Simulation summary

When an Mn cluster (n = 6) deposited on α-cristobalite SiO₂(101) with 4.9 Q³ (single) silanols per nm² (most stable structure located, not reacted with the substrate) is calculated with rev-vdW-DF2 (remark: the same calculation in r2SCAN+rVV10 missed its lab check; may include a change of the surface itself; a much lower form may have been missed; rests on an intact structure that is metastable against reacting with the surface; a cluster changed between flat and heaped in this method; the flat form may be barely stable, or a saddle; its magnetic state differs between methods; the flat form isn't level), the energy released per atom when isolated adatoms aggregate into the cluster (positive if exothermic) is 1.28 eV, the detachment energy of one atom to an isolated adatom is 2.13 eV, the Eb = (E_slab + n E_atom − E_cluster/slab)/n is 1.66 eV, the fragmentation energy into adsorbed clusters of 4 and 2 atoms is 3.49 eV and the fragmentation energy into adsorbed clusters of 3 and 3 atoms is 4.44 eV.
When 5-atom Re cluster on the W(110) surface (most stable structure located, not reacted with the substrate) is calculated with RPBE (remark: the same calculation in r2SCAN+rVV10 missed its lab check), the energy released per atom when isolated adatoms aggregate into the cluster (positive if exothermic) is 0.11 eV, the detachment energy of one atom to an isolated adatom is 0.24 eV, the ΔE per atom relative to bulk metal is 0.68 eV, the Eb = (E_slab + n E_atom − E_cluster/slab)/n is 6.36 eV and the fragmentation energy into adsorbed clusters of 3 and 2 atoms is 0.67 eV.
When cluster of 6 Mo atoms on freestanding single-layer MoS₂ with one S vacancy per 16 top-layer S sites (most stable structure located, not reacted with the substrate) is calculated with rev-vdW-DF2 (remark: the same calculation in r2SCAN+rVV10 missed its lab check; each separated part has a vacancy of its own), the energy released per atom when isolated adatoms aggregate into the cluster (positive if exothermic) is 0.45 eV and the detachment energy of one atom to an isolated adatom is 0.42 eV.
When the Rh_5 cluster on fluorinated α-Al₂O₃(0001) (15.3 bridging F/nm²) (most stable structure located, not reacted with the substrate) is calculated with PBEsol (remark: the same calculation in r2SCAN+rVV10 missed its lab check), the energy released per atom when isolated adatoms aggregate into the cluster (positive if exothermic) is 3.45 eV, the detachment energy of one atom to an isolated adatom is 4.89 eV, the ΔE per atom relative to bulk metal is 3.21 eV, the Eb = (E_slab + n E_atom − E_cluster/slab)/n is 3.47 eV and the fragmentation energy into adsorbed clusters of 3 and 2 atoms is 5.38 eV.